Simulation summary

formula	symmetry	functional	theoretical E_gap [eV]
ScRh4Al3	Pmmm	PBEsol	0.0